Computed values

| Formula | Space group | Case | Functional | Remark | Result |
|---|---|---|---|---|---|
| ordered K$_{1.5}$Na$_{0.5}$Zn$_6$O$_7$ | Pm | - | r2SCAN+rVV10 | - | ΔE$_f$ -1.62 eV atom⁻¹ |
| Co$_2$Pt$_2$N | I4/mmm | (105)-oriented surface | DFT (r2SCAN) | - | WF 5.47 eV |
| Ba4IrPb12 | Im-3m | - | DFT (r2SCAN) | - | incompressibility 42 GPa |
| ordered Mg$_{0.5}$Cd$_{0.5}$As$_2$ | F222 | (317)-oriented surface | DFT (r2SCAN) | may be polar | surface energy γ 0.60 J/m2 |
| Li$_3$La(CN$_2$)$_3$ | R3c | (10$\bar{1}$0)-oriented surface | DFT (r2SCAN) | - | surface energy γ 0.45 J/m2 |
| Tl$_4$HfS$_4$ | P2$_1$/c | - | r2SCAN+rVV10 | - | ΔE$_f$ -0.87 eV atom⁻¹ |
| Sr3B2N4 | Pm-3m | - | hybrid DFT (HSE06) | - | theoretical band-gap energy (incl. SOC) 3.03 eV |
| Ta$_3$AgAl$_2$C | Fd$\bar{3}$m | - | DFT (r2SCAN) | - | calculated density 11.47 g cm⁻³; E$_{coh}$ per atom 6.36 eV atom⁻¹; density of states at the Fermi level 0.306 per eV per atom |
| Ta$_2$FeRu$_3$Al$_2$ | P$\bar{4}$m2 | (112)-oriented surface, nonmagnetic calculation | DFT (r2SCAN) | - | surface energy γ 2.99 J/m2 |
| TiMnAs | Pnma | - | DFT (r2SCAN) | - | calculated density 6.74 g cm⁻³; E$_{coh}$ per atom 4.35 eV atom⁻¹; density of states at the Fermi level 0.258 per eV per atom |
| CsVN$_2$ | Fd$\bar{3}$m | (111)-oriented surface | DFT (r2SCAN) | may be polar | surface energy γ 1.14 J/m2 |
| Ti4Ge3 | I-43d | (110) surface | DFT (r2SCAN) | - | surface energy γ 1.97 J/m2 |
| Ag2CdGeS4 | Pmn21 | (010) surface | DFT (r2SCAN) | - | ionisation energy 5.70 eV |
| α-MnSO$_4$ | - | ion: H, by: interstitial, directions: 1 | a search for hops corrected in HSE06 (with a learned potential, which alone relaxed some or all structures) | - | E$_m$ (H_i, lowest-barrier path, HSE06) 0.21 eV |
| Zr13Hg6N8 | P-3m1 | (0001) surface | DFT (r2SCAN) | on (0001), next to Hg | DFT-r2SCAN energy of side-by-side H$_2$O dissociation products 0.46 eV |
| YBiAsI3 | P3 | - | r2SCAN+rVV10 | - | incompressibility 13 GPa |
| L12 TiAl$_3$ | - | (111)-oriented surface | DFT (r2SCAN) | - | surface energy γ 1.07 J/m2 |
| Ga$_2$Al$_7$ | Immm | (100)-oriented surface | DFT (r2SCAN) | - | surface energy γ 0.87 J/m2 |
| Ti3O | P6322 | - | DFT (r2SCAN) | - | theoretical E$_g$ 0.00 eV |
| Hf$_9$Ta$_7$N$_{24}$ | R$\bar{3}$ | - | DFT (r2SCAN) | - | volume 12.2 Å3/atom |
| HgZn$_6$O$_7$ | C2 | - | r2SCAN+rVV10 | - | calculated density 6.78 g cm⁻³; E$_{compound}$ − E$_{competing}$ phases 34 meV/atom; E$_{coh}$ per atom 3.66 eV atom⁻¹ |
| RbLuO$_2$ | R$\bar{3}$m | - | r2SCAN+rVV10 | - | ΔE$_f$ -3.00 eV atom⁻¹ |
| RbZr$_4$Cl$_5$ | P2/c | - | r2SCAN+rVV10, for its lowest face | - | specific surface energy 0.11 J/m2; electron work function 3.92 eV |
| Cs$_{10}$LiCu$_4$Nb$_4$AsTe$_{20}$ | C2 | - | r2SCAN+rVV10 | - | net magnetization 0.00 μ_B/atom |